[DFT-PBEsol] InMnMoC (P-3m1), iron substituting for manganese, 1 in 8: density of states within about 0.4 eV of the Fermi level = 0.567 states/eV per atom, spin polarisation near the Fermi level = -32.33 %, net spin moment of the cell = 16.09 μB, largest spin moment on one atom = 2.077 μB
[DFT-PBEsol] AlRu2Ti (P4/mmm), neutral vacancy on the ruthenium sublattice, 32-atom cell: density of states within about 0.4 eV of the Fermi level = 0.629 states/eV per atom
[TM] FeCoAl2 (I41/amd), Ni substituting for Fe, 25% Ni: density of states within about 0.4 eV of the Fermi level = 0.598 states/eV per atom, spin polarisation near the Fermi level = -2.43 %, net spin moment of the cell = 0.186 μB, largest spin moment on one atom = 0.135 μB
[DFT-PBEsol] Ti5GaSi2 (I4/mcm): density of states within about 0.4 eV of the Fermi level = 1.081 states/eV per atom
[vdW-DF3-opt1] Ti2Si3 (Fmmm), Zr substituting for Ti (11-fold site), 1 in 12: density of states within about 0.4 eV of the Fermi level = 0.354 states/eV per atom
[r²SCAN+SOC] Hf3Ti2Se9Te (P3m1): density of states within about 0.4 eV of the Fermi level = 0.215 states/eV per atom
[DFT (LDA)] Ir3HfCa2 (P63/mmc), tungsten substituting for hafnium, 16.7% W: density of states within about 0.4 eV of the Fermi level = 0.639 states/eV per atom
[DFT-r2SCAN] Al8AgNi6Pt (Cmmm): density of states within about 0.4 eV of the Fermi level = 0.379 states/eV per atom
[DFT-PBEsol] Ca6Mg5Al (C2/m), neutral Ca vacancy (next to 1 Al, 6 Ca and 7 Mg), 24-atom cell: density of states within about 0.4 eV of the Fermi level = 0.779 states/eV per atom
[SOGGA] Cu6Pd11AgY18 (P31m): density of states within about 0.4 eV of the Fermi level = 0.694 states/eV per atom
[DFT-PBEsol] Mg4La2PtAg (Amm2), neutral Ag vacancy, 32-atom cell: density of states within about 0.4 eV of the Fermi level = 0.648 states/eV per atom
[DFT-HSE06] AlPt3Ca2Si4 (C222), palladium substituting for platinum (4-fold site), 1 in 9: density of states within about 0.4 eV of the Fermi level = 0.284 states/eV per atom
[MS-B86bl] Zn4Ni4Co4Zr3Hf (P-43m): density of states within about 0.4 eV of the Fermi level = 0.710 states/eV per atom
[DFT-r2SCAN] ScY2MgC (P4/mmm), neutral magnesium-on-scandium antisite defect, 40-atom cell: density of states within about 0.4 eV of the Fermi level = 0.826 states/eV per atom
[DFT-PBEsol] Pt2YGe (Pnma): density of states within about 0.4 eV of the Fermi level = 0.365 states/eV per atom
[DFT-PBEsol] Al2Rh3Mo (P4/mmm): density of states within about 0.4 eV of the Fermi level = 0.428 states/eV per atom, shear modulus (Hill average) = 135.1 GPa, Young's modulus (Hill average) = 341.2 GPa, elastic constant C11 = 437.8 GPa, elastic constant C12 = 115.6 GPa, elastic constant C13 = 174.6 GPa
[HSEsol] ε-Al8Fe5: density of states within about 0.4 eV of the Fermi level = 0.316 states/eV per atom, spin polarisation near the Fermi level = -18.76 %, largest spin moment on one atom = 2.654 μB
[DFT-r2SCAN] InAl2GaCo3 (C2/m): density of states within about 0.4 eV of the Fermi level = 0.423 states/eV per atom, spin polarisation near the Fermi level = 16.67 %, largest spin moment on one atom = 0.510 μB
[DFT (LDA)] Nb2ZrSnS8 (P3m1), neutral vacancy on the niobium sublattice (site 1 of 2), 48-atom cell: density of states within about 0.4 eV of the Fermi level = 0.303 states/eV per atom
[DFT-HSE06] Au4Ca3Sr (P4/mmm): density of states within about 0.4 eV of the Fermi level = 0.547 states/eV per atom
[DFT-PBEsol] Rh5Cr2V (I4/mmm): density of states within about 0.4 eV of the Fermi level = 1.056 states/eV per atom, spin polarisation near the Fermi level = 18.41 %, largest spin moment on one atom = 1.360 μB
[DFT-r2SCAN] In3Pd7 (C2/m): density of states within about 0.4 eV of the Fermi level = 0.311 states/eV per atom
[HISS] In3Pd2Sc3 (P-62m): density of states within about 0.4 eV of the Fermi level = 0.440 states/eV per atom
[HISS] Ir7Zn (Fm-3m), neutral Ir vacancy (next to 12 Ir), 32-atom cell: density of states within about 0.4 eV of the Fermi level = 0.560 states/eV per atom
[r²SCAN+rVV10] Au5Cr (Cmmm), iron substituting for chromium, 1 in 4: density of states within about 0.4 eV of the Fermi level = 0.389 states/eV per atom, net spin moment of the cell = 0.952 μB, largest spin moment on one atom = 3.911 μB
[DFT-PBEsol] Sc3C2Sb (P63/mmc), tungsten substituting for scandium (3-fold site), 1 in 18 (remark: doubtful: the cells may differ in a second way, such as a distortion that only some of them made, so their differences needn't come from the stated change): density of states within about 0.4 eV of the Fermi level = 0.343 states/eV per atom
[MS-PBEl] 4Hb-TaSe2 (P63/mmc), O substituting for Se (site 2 of 2), 1 in 24: density of states within about 0.4 eV of the Fermi level = 0.530 states/eV per atom
[WC] Hf2CS (R3m): density of states within about 0.4 eV of the Fermi level = 0.152 states/eV per atom
[DFT-HSE06] monoclinic NbEuO4, titanium substituting for europium, 1 in 4: density of states within about 0.4 eV of the Fermi level = 0.184 states/eV per atom, spin polarisation near the Fermi level = 86.63 %, net spin moment of the cell = 19 μB, largest spin moment on one atom = 6.396 μB
[DFT-PBEsol] Ba2PdAuAl4 (Amm2), neutral Au vacancy, 32-atom cell: density of states within about 0.4 eV of the Fermi level = 0.536 states/eV per atom
[DFT (LDA)] Al2MgBaSi (Imm2): density of states within about 0.4 eV of the Fermi level = 0.349 states/eV per atom
[DFT-PBEsol] InPt6Sc (P4/mmm): density of states within about 0.4 eV of the Fermi level = 0.599 states/eV per atom